Simulation summary

crystal, symmetry, case, method, remark, result
TiVGe, I4/mmm, -, DFT (PBEsol), -, calculated energy band gap 0.0 eV
Mg2ZrSnO6, R3, -, DFT (PBEsol), -, average volume per atom 11 Å³/atom
NiSe2, Pbca, -, DFT-LDA, -, DOS within ~0.4 eV of EF 0.646 states/eV per atom
PbH4, C2/c, -, evGW0@PBEsol, -, calculated energy band gap 6.2 eV
ordered Hf0.75Zr0.25O2, Amm2, "+3% biaxial strain in (001), no Poisson relaxation", r2SCAN meta-GGA, without LO-TO splitting, highest-frequency Γ mode without LO–TO splitting 649 cm-1
NCl, P-1, -, HSE06 hybrid DFT, -, calculated energy band gap 4.5 eV
CaCoNiGe2, I-4m2, -, DFT (PBEsol), -, heat of formation -0.5 eV atom⁻¹
CrRh5, Cmmm, -, DFT (PBEsol), -, average volume per atom 13 Å³/atom
C10H8N6, P21/c, [100]–[010] shear strain: +3.38%, r2SCAN+D3(BJ), -, strain-induced change in total energy 0.264 meV per atom; shearing stress 0.259 GPa
Sr2AuAl, R3m, -, MACE-MPA-0 (machine-learned potential), -, lowest optical-branch frequency at the BZ center (negative for an imaginary mode) 64.06 cm-1
C4H14Cl2CoN2O6, P21/c, -, WC, doubtful: it includes the strain energy of another functional's geometry, heat of formation -0.7 eV atom⁻¹
FeO4, I-42m, cell parameters taken from RuO4, r2SCAN+D3(BJ), -, elastic constant C33 9.97 GPa; elastic constant C44 3.65 GPa; Poisson's ratio νH in the Hill approximation 0.186
PuI3, -, two-dimensional crystal, PET-OMat-S (machine-learned potential), -, lowest optical-branch frequency at the BZ center (negative for an imaginary mode) 32.73 cm-1
HfTiGe, P4/nmm, -, LAK, -, DOS within ~0.2 eV of EF 0.761 states/eV per atom
Ni7Sn, Fm-3m, -, PBEsol+DMFT, -, maximum long-time d-shell magnetic moment in the paramagnetic phase 0.299 μB; maximum instantaneous local moment of a d shell 1.050 μB; mass enhancement factor 2.033
BaCaAsBr, R-3m, -, DFT (PBEsol), -, ε(0) 12
La2Cr2CSi2, I4/mmm, P = 4 GPa, r2SCAN+rVV10, -, average volume per atom 17 Å³/atom
K2TaSBr5, I4mm, -, DFT (PBEsol), doubtful, hole effective mass (harmonic mean over directions) 1.119 m_e
Ga2In2B2AsSb5, Pmm2, P = 1.5 GPa, DFT (PBEsol), -, DOS within ~0.4 eV of EF 0.072 states/eV per atom
Ga5AlP3As3, P3m1, -, DFT-LDA, -, hole effective mass (harmonic mean over directions) 0.157 m_e
OsAs6O12, R-3, -, HSE06+D3(BJ), -, calculated energy band gap 0.0 eV
ordered W0.5Mo0.5Co, P4/mmm, -, rMS-RPBEl, -, DOS within ~0.2 eV of EF 0.551 states/eV per atom; average vF 5.618 10⁵ m/s
ordered Sr0.5Ca0.5Bi3, Amm2, -, MACE-MPA-0 (machine-learned potential), -, polycrystalline transverse sound velocity 1.050 km s⁻¹; Debye temperature from elastic constants 111.2 K
Sn2PtS3Se3, P3m1, at 4.5 GPa, optPBE-vdW, -, average volume per atom 22 Å³/atom
V3WC4, P4/mmm, -, DFT-LDA, doubtful: it includes the strain energy of another functional's geometry, heat of formation -0.3 eV atom⁻¹
Ti3Co5Al2, P4/mmm, -1.2% biaxial strain parallel to (001), PBEsol+DMFT, -, maximum long-time d-shell magnetic moment in the paramagnetic phase 0.523 μB; maximum instantaneous local moment of a d shell 1.607 μB; mass enhancement factor 1.599
MnCu4S5, I-4, +2% biaxial strain in the (001) plane, BEEF-vdW, -, DOS within ~0.2 eV of EF 0.513 states/eV per atom; electron spin polarization in an energy window around EF 31.27 %; highest spin moment of any atom 1.902 μB
TiAg, Pm-3m, -, DFT-LDA, -, incompressibility 136 GPa
HgI, I4/mmm, P = 2 GPa, evGW@r2SCAN, -, calculated minimum direct band gap 2.986 eV
In4Hf2PbO12, P1, -, r2SCAN meta-GGA, -, heat of formation -2.3 eV atom⁻¹
NiCu, P3m1, at 2 GPa, rSCAN, -, DOS within ~0.2 eV of EF 0.954 states/eV per atom; average vF 3.078 10⁵ m/s; electron spin polarization in an energy window around EF -66.68 %; highest spin moment of any atom 0.652 μB
SrPbHf2O6, P4/mmm, -, r2SCAN meta-GGA, -, average volume per atom 14 Å³/atom